Simulation summary

clean anatase TiO$_{2}$(101) surface, ordered monolayer of the sulfonic acid C18H38O3S (R-SO3H → RSO3* + H*, R = octadecyl, H* on a surface anion), packing density 2.58 molecules/nm², 1 per supercell | rev-vdW-DF2 (remark: this kind of calculation missed its lab check; such changes were mostly too negative) | change in work function after coating, taken as the vacuum-level step with band bending neglected -0.14 eV
Al$_{3}$Ni$_{5}$ (Cmmm), structure optimized with r2SCAN, axes chosen so that b > a > c | LAK + Boltzmann transport with a constant mean free path (remark: the same calculation in r2SCAN missed its lab check) | apparent carrier concentration from the magnitude of the mean Hall coefficient at 295 K 2.11 ×10²² cm⁻³ | Hall mobility per nm of mean free path at 295 K 2.32 cm2/V·s
low-density amorphous InGaZnO$_{4}$ (5.53 g/cm³), O atom (bonded to 1 In, 1 Ga and 1 Zn at 1.82 to 2.05 Å), pristine, quenched model 2 | DFT (r2SCAN) (remark: such values missed their lab check; a learned potential made the glass) | NQCC C_Q for ¹⁷O 4.62 MHz | η (EFG) 0.43
porous organosilicate glass (SiCOH) with two methyl groups to three Si (modelled as Si27C18O45H54), one Kr atom | r²SCAN on r²SCAN+rVV10 geometries (remark: not checked against measurements; the glass is a bond-switching model) | binding energy at the deepest site in the host (free gas as zero, negative if bound, median across 5 cells) -0.07 eV
one Ag atom on free-standing monolayer h-BN with a single B vacancy whose 3 rim atoms are replaced by O, at the transition state for passing through | r²SCAN+rVV10 | energy penalty for distorting the sheet 6.37 eV
aqueous cleavage of the Zn-O bond of Zn(OH)(H2O)2-OZn(OH)(H2O)2 (a cluster model of an oxide of In, Ga, Zn or Sn, such as IGZO or ITO) by water (helped by NH3), hydrolysis reaction, 3 additional explicit waters, etchant concentration 1 mol/L | ωB97M-V/SMD//B3LYP-D4 (remark: this method missed its lab check; includes the metal's uptake of water; the metal may hold too few waters; forms with a further bridge, which can be much lower, were left out) | free energy of the pre-reaction complex with respect to the isolated reactants at 25 °C -8.8 kJ mol⁻¹ | Gibbs energy of activation Δ‡G from separated reactants (zinc–oxygen bond cleavage, T = 25 °C) 25.9 kJ mol⁻¹ | G$_{rel}$ of the product complex (25 °C, reference: infinitely separated reactants) 9.9 kJ mol⁻¹
AlCl adsorbed on Mo(111) | rev-vdW-DF2 (remark: some starts fell apart, so it may be short-lived) | ΔZPVE on adsorption 0.04 eV | net QTAIM charge on the adsorbate 0.03 e | work function shift on adsorption at 1 adsorbate per 1.2 nm² 0.21 eV | ω$_{max}$ of the adsorbate (harmonic) 329 cm⁻¹
diffusion of the W vacancy along the coincidence interface of tetragonal WSi2(110) with Ti-terminated TiN(111), 4:9 coincidence cell, rotation angle 0.2°, TiN strained by 1.2% and 0.4% | RPBE (remark: the same calculation in r2SCAN missed its lab check; an idealized interface) | defect formation energy at the boundary minus that of the same defect in bulk WSi$_{2}$ -1.57 eV
the first transition state in the aqueous cleavage of the Si-O bond of Si(OSiH3)F2-OSiH3 (a cluster model of SiO2) by F⁻ with NH4⁺, 3 further explicit waters, etchant at 1 mol/L, its parts already together, associative path; at this point: Si-F forms | ωB97M-V/SMD//B3LYP-D4 | Wiberg bond index of the Si–O bond to the leaving group 0.75 | IAO partial charge of the central Si 2.02 e | net atomic charge of the leaving O from IAO population analysis -1.01 e | forming-bond Si–F Wiberg index 0.17
amorphous multicomponent oxide with In, Ga and Zn cations in a mole ratio of 1:3:2, O atom (neighbours Ga at 1.82 Å (which has 4 O), Ga at 1.91 Å (6 O), Zn at 2.00 Å (5 O)), melt-quench model no. 1, without defects, 1 eV smearing, energy calibration from the experimental ZnO peak position | r²SCAN with half a core hole (remark: not checked against measurements; a learned potential made the glass) | O K-edge absorption cross section at the 1st of 3 peaks 1.31 Mb | O K-edge XANES peak height (absolute cross section, 2nd of 3 peaks) 0.81 Mb | O K-edge XANES peak cross-section (peak 3 of 3) 0.48 Mb
beta-silicon nitride (P6$_{3}$/m), Au$_\text{i}$, charge -2, spin 1/2, about Cs symmetry, nucleus: Au with 4 Si at 2.54 to 2.68 Å and 7 N at 2.65 to 2.88 Å, part of the defect, 2.68 Å from the atom with the most spin | r²SCAN on HSE06 geometries (remark: this charge is never the stable one) | net spin within the atom's Voronoi cell 0.084 electrons
OH-terminated α-Al$_{2}$O$_{3}$(0001) with a bridging OH density of 15.3 nm⁻², ordered monolayer of the aminosilane C10H17NSi (O-H* + R-SiMe2(NMe2) → O-SiMe2R* + HNMe2, R = phenyl) | BEEF-vdW on rev-vdW-DF2 geometries (remark: not checked against measurements; a small difference, which magnifies errors; at one density or more, includes a rearrangement of the surface) | differential reaction energy per molecule from 2.56 to 3.41 molecules/nm² (negative = favorable) 5.0 eV